Relaxed structures from a DFT study of these cases:
- the Al-W pair (Al on Cu's site and W on Cu's site) in Cu (Fm-3m); 108-site supercell
- Al on Cu's site in Cu (Fm-3m); 108-site supercell
- W on Cu's site in Cu (Fm-3m); 108-site supercell

They can include metastable forms, forms that only their symmetry keeps from distorting, and reference structures, such as a clean host or a free molecule. Many lattices were held, and may come from another functional. Learned potentials proposed many of the starting structures, and made any amorphous part.

A supercell with Al in place of Cu and W in place of Cu (1 Al, 106 Cu and 1 W atoms), relaxed in r2SCAN:
108
Lattice="0 0 10.7158 10.7158 0 0 0 10.7158 0" pbc="T T T"
Cu 0.036 0.023 0
Cu 3.567 0 0
Al 7.088 0.056 0
Cu 1.802 1.8 0
Cu 5.335 1.809 0
Cu 8.939 1.799 0
Cu 0.009 3.575 0
Cu 3.57 3.574 0
Cu 7.144 3.577 0
Cu 1.806 5.338 0
Cu 5.344 5.342 0
Cu 8.937 5.35 0
Cu 0.05 7.094 0
Cu 3.569 7.135 0
Cu 7.121 7.108 0
Cu 1.793 8.923 0
Cu 5.345 8.92 0
W 8.966 8.894 0
Cu 1.8 0.01 1.8
Cu 5.325 0.015 1.812
Cu 8.94 0.027 1.819
Cu 0.013 1.8 1.797
Cu 3.563 1.801 1.797
Cu 7.129 1.819 1.812
Cu 1.79 3.575 1.794
Cu 5.343 3.581 1.797
Cu 8.934 3.574 1.792
Cu 0.015 5.344 1.802
Cu 7.134 5.344 1.8
Cu 3.569 5.354 1.794
Cu 1.8 7.129 1.802
Cu 5.344 7.131 1.797
Cu 8.936 7.101 1.828
Cu 0.043 8.924 1.828
Cu 3.57 8.925 1.792
Cu 7.117 8.92 1.819
Cu 0.012 0.01 3.586
Cu 3.562 0.007 3.587
Cu 7.131 0.013 3.585
Cu 1.788 1.794 3.58
Cu 5.345 1.798 3.583
Cu 8.93 1.8 3.583
Cu 0.006 3.572 3.581
Cu 3.567 3.577 3.581
Cu 7.137 3.581 3.587
Cu 8.931 5.341 3.592
Cu 1.791 5.353 3.581
Cu 5.35 5.356 3.58
Cu 0.013 7.131 3.59
Cu 3.572 7.138 3.581
Cu 7.134 7.132 3.586
Cu 1.803 8.928 3.592
Cu 5.344 8.929 3.583
Cu 8.932 8.927 3.578
Cu 1.787 0.007 5.358
Cu 5.348 0.006 5.358
Cu 8.929 0.002 5.358
Cu 0.003 1.792 5.358
Cu 3.566 1.794 5.358
Cu 7.138 1.796 5.358
Cu 1.788 3.574 5.358
Cu 5.349 3.578 5.358
Cu 8.93 3.569 5.358
Cu 0.006 5.35 5.358
Cu 3.57 5.356 5.358
Cu 7.137 5.357 5.358
Cu 1.794 7.138 5.358
Cu 5.352 7.141 5.358
Cu 8.93 7.14 5.358
Cu 0.004 8.93 5.358
Cu 3.575 8.929 5.358
Cu 7.142 8.93 5.358
Cu 0.012 0.01 7.13
Cu 3.562 0.007 7.129
Cu 7.131 0.013 7.13
Cu 1.788 1.794 7.136
Cu 5.345 1.798 7.133
Cu 8.93 1.8 7.132
Cu 0.006 3.572 7.134
Cu 3.567 3.577 7.135
Cu 7.137 3.581 7.129
Cu 8.931 5.341 7.124
Cu 1.791 5.353 7.135
Cu 5.35 5.356 7.136
Cu 0.013 7.131 7.126
Cu 3.572 7.138 7.134
Cu 7.134 7.132 7.13
Cu 1.803 8.928 7.124
Cu 5.344 8.929 7.132
Cu 8.932 8.927 7.138
Cu 1.8 0.01 8.916
Cu 5.325 0.015 8.904
Cu 8.94 0.027 8.897
Cu 0.013 1.8 8.919
Cu 3.563 1.801 8.919
Cu 7.129 1.819 8.904
Cu 1.79 3.575 8.921
Cu 5.343 3.581 8.919
Cu 8.934 3.574 8.923
Cu 0.015 5.344 8.914
Cu 7.134 5.344 8.916
Cu 3.569 5.354 8.921
Cu 1.8 7.129 8.914
Cu 5.344 7.131 8.919
Cu 8.936 7.101 8.888
Cu 0.043 8.924 8.888
Cu 3.57 8.925 8.923
Cu 7.117 8.92 8.897

A supercell with Al in place of Cu and W in place of Cu (1 Al, 106 Cu and 1 W atoms), relaxed in r2SCAN:
108
Lattice="0 0 10.7158 10.7158 0 0 0 10.7158 0" pbc="T T T"
W 3.583 0 0
Al 7.129 0 0
Cu 10.713 0 0
Cu 1.759 1.815 0
Cu 5.38 1.838 0
Cu 8.932 1.798 0
Cu 3.566 3.587 0
Cu 7.158 3.595 0
Cu 10.706 3.585 0
Cu 1.779 5.358 0
Cu 5.357 5.358 0
Cu 8.937 5.358 0
Cu 3.566 7.129 0
Cu 7.158 7.121 0
Cu 10.706 7.131 0
Cu 1.759 8.9 0
Cu 5.38 8.878 0
Cu 8.932 8.918 0
Cu 1.759 0 1.815
Cu 5.38 0 1.838
Cu 8.932 0 1.798
Cu 3.574 1.821 1.821
Cu 7.154 1.809 1.809
Cu 10.705 1.797 1.797
Cu 1.775 3.583 1.797
Cu 5.365 3.593 1.803
Cu 8.935 3.581 1.795
Cu 3.566 5.358 1.791
Cu 7.153 5.358 1.796
Cu 10.713 5.358 1.792
Cu 1.775 7.133 1.797
Cu 5.365 7.123 1.803
Cu 8.935 7.135 1.795
Cu 3.574 8.895 1.821
Cu 7.154 8.907 1.809
Cu 10.705 8.919 1.797
Cu 3.566 0 3.587
Cu 7.158 0 3.595
Cu 10.706 0 3.585
Cu 1.775 1.797 3.583
Cu 5.365 1.803 3.593
Cu 8.935 1.795 3.581
Cu 3.567 3.588 3.588
Cu 7.152 3.583 3.583
Cu 10.714 3.578 3.578
Cu 1.778 5.358 3.578
Cu 5.36 5.358 3.583
Cu 8.936 5.358 3.579
Cu 3.567 7.128 3.588
Cu 7.152 7.132 3.583
Cu 10.714 7.138 3.578
Cu 1.775 8.919 3.583
Cu 5.365 8.913 3.593
Cu 8.935 8.921 3.581
Cu 1.779 0 5.358
Cu 5.357 0 5.358
Cu 8.937 0 5.358
Cu 3.566 1.791 5.358
Cu 7.153 1.796 5.358
Cu 10.713 1.792 5.358
Cu 1.778 3.578 5.358
Cu 5.36 3.583 5.358
Cu 8.936 3.579 5.358
Cu -0.001 5.358 5.358
Cu 3.566 5.358 5.358
Cu 7.152 5.358 5.358
Cu 1.778 7.138 5.358
Cu 5.36 7.133 5.358
Cu 8.936 7.137 5.358
Cu 3.566 8.924 5.358
Cu 7.153 8.919 5.358
Cu 10.713 8.924 5.358
Cu 3.566 0 7.129
Cu 7.158 0 7.121
Cu 10.706 0 7.131
Cu 1.775 1.797 7.133
Cu 5.365 1.803 7.123
Cu 8.935 1.795 7.135
Cu 3.567 3.588 7.128
Cu 7.152 3.583 7.132
Cu 10.714 3.578 7.138
Cu 1.778 5.358 7.138
Cu 5.36 5.358 7.133
Cu 8.936 5.358 7.137
Cu 3.567 7.128 7.128
Cu 7.152 7.132 7.132
Cu 10.714 7.138 7.138
Cu 1.775 8.919 7.133
Cu 5.365 8.913 7.123
Cu 8.935 8.921 7.135
Cu 1.759 0 8.9
Cu 5.38 0 8.878
Cu 8.932 0 8.918
Cu 3.574 1.821 8.895
Cu 7.154 1.809 8.907
Cu 10.705 1.797 8.919
Cu 1.775 3.583 8.919
Cu 5.365 3.593 8.913
Cu 8.935 3.581 8.921
Cu 3.566 5.358 8.924
Cu 7.153 5.358 8.919
Cu 10.713 5.358 8.924
Cu 1.775 7.133 8.919
Cu 5.365 7.123 8.913
Cu 8.935 7.135 8.921
Cu 3.574 8.895 8.895
Cu 7.154 8.907 8.907
Cu 10.705 8.919 8.919

A supercell with Al in place of Cu and W in place of Cu (1 Al, 106 Cu and 1 W atoms), relaxed in r2SCAN:
108
Lattice="0 0 10.7158 10.7158 0 0 0 10.7158 0" pbc="T T T"
Cu 1.802 1.79 0.013
Cu 5.339 1.795 0.013
Cu 8.937 1.793 0.005
Cu 0.014 3.586 0.012
Cu 3.569 3.582 0.007
Cu 7.133 3.59 0.012
Cu 1.791 5.363 0.007
Cu 5.349 5.365 0.005
Cu 8.933 5.374 0.013
Cu 0.01 7.14 0.007
Cu 3.568 7.14 0.004
Cu 7.138 7.138 0.007
Cu 1.793 8.921 0.005
Cu 5.342 8.914 0.004
Cu 8.939 8.911 0.013
Cu 0.018 10.705 0.012
Cu 3.567 10.71 0.007
Al 7.13 10.702 0.02
Cu 0.006 1.789 1.788
Cu 3.572 1.791 1.788
Cu 7.141 1.797 1.797
Cu 1.793 3.579 1.787
Cu 5.348 3.582 1.791
Cu 8.933 3.578 1.788
Cu 0.007 5.365 1.787
Cu 3.569 5.363 1.788
Cu 7.139 5.366 1.79
Cu 1.791 7.141 1.788
Cu 5.349 7.141 1.791
Cu 8.935 7.144 1.788
Cu 0.01 8.92 1.791
Cu 3.569 8.921 1.791
Cu 7.136 8.91 1.804
Cu 1.794 10.711 1.79
Cu 5.338 10.708 1.804
Cu 8.941 10.712 1.797
Cu 1.801 1.789 3.559
Cu 5.34 1.791 3.56
Cu 8.935 1.791 3.566
Cu 0.014 3.586 3.562
Cu 3.568 3.581 3.568
Cu 7.133 3.588 3.565
Cu 1.791 5.363 3.568
Cu 5.35 5.364 3.57
Cu 8.933 5.372 3.559
Cu 0.009 7.14 3.568
Cu 3.568 7.14 3.572
Cu 7.139 7.136 3.573
Cu 1.792 8.921 3.57
Cu 5.347 8.918 3.575
Cu 8.935 8.912 3.56
Cu 0.016 10.705 3.565
Cu 3.564 10.711 3.573
Cu 7.133 10.705 3.565
Cu 0.036 1.788 5.324
Cu 7.113 1.789 5.325
Cu 1.797 3.584 5.348
Cu 5.342 3.585 5.348
Cu 8.932 3.608 5.324
Cu 0.012 5.369 5.348
Cu 7.133 5.368 5.349
Cu 0.013 8.914 5.348
Cu 7.134 8.914 5.347
Cu 1.796 10.705 5.349
Cu 5.342 10.706 5.347
Cu 8.933 10.684 5.325
Cu 3.568 1.789 5.353
Cu 3.569 5.364 5.354
Cu 1.792 7.141 5.354
Cu 5.349 7.14 5.355
Cu 8.933 7.14 5.353
Cu 3.568 8.921 5.355
Cu 1.793 1.787 7.142
Cu 5.345 1.79 7.139
W 8.94 1.796 7.132
Cu 0.035 3.607 7.144
Cu 3.568 3.578 7.142
Cu 7.111 3.606 7.14
Cu 1.799 5.371 7.143
Cu 5.341 5.371 7.142
Cu 8.931 5.365 7.142
Cu 0.006 7.14 7.142
Cu 3.569 7.141 7.142
Cu 7.141 7.138 7.138
Cu 1.799 8.913 7.142
Cu 5.342 8.914 7.14
Cu 8.934 8.917 7.139
Cu 0.034 10.683 7.14
Cu 3.567 10.713 7.138
Cu 7.116 10.688 7.135
Cu 3.569 1.79 8.929
Cu 7.112 1.797 8.948
Cu 1.798 3.585 8.939
Cu 5.34 3.586 8.936
Cu 0.013 5.37 8.939
Cu 3.569 5.364 8.934
Cu 7.133 5.372 8.937
Cu 1.792 7.141 8.934
Cu 5.348 7.14 8.93
Cu 8.934 7.141 8.929
Cu 0.014 8.912 8.936
Cu 3.569 8.919 8.93
Cu 7.134 8.907 8.927
Cu 1.8 10.705 8.937
Cu 5.335 10.706 8.927
Cu 8.941 10.684 8.948
Cu 0.034 1.789 8.957
Cu 8.933 3.606 8.957
